crystal, space group, system, method, remark, highest Γ-point phonon frequency [1/cm]
TaPO5, P4/nmm, at 20 GPa, DFT-PBEsol, without LO-TO splitting, 1274
Cs6Te2SeS, P3, -, DFT-PBEsol, without LO-TO splitting, 362
TiMoGeC3, P3m1, +1.6% biaxial strain in the (0001) plane, DFT-PBEsol, without LO-TO splitting, 743
K4OCl2, I4/mmm, -, SevenNet-l3i5 (machine-learned potential), without LO-TO splitting, 281